Formula	Space group	System	Theory	Remark	Result
InGaZnO4	P2/m	vanadium (V, which isn't a vacancy) on Ga's site, Ga and Zn ordered in rows, charge 0, spin 1, about Cs symmetry, nucleus: V with 5 O at 1.89 to 2.14 Å, part of the defect and with the most spin	HSE06	not checked against measurements	quadrupole coupling eQVzz/h of ⁵¹V 7.87 MHz; field-gradient asymmetry η 0.25
4H-SiC	-	complex of vanadium replacing silicon and fluorine replacing carbon, 4H polytype, charge +3, spin 1/2, on the quasi-cubic site of C and the quasi-cubic site of Si, about C1 symmetry, nucleus: V with 4 C at 1.89 to 2.18 Å and 3 Si at 2.56 to 2.62 Å, part of the defect and with the most spin	r2SCAN on HSE06 geometries	not checked against measurements	quadrupole coupling eQVzz/h of ⁵¹V -10.1 MHz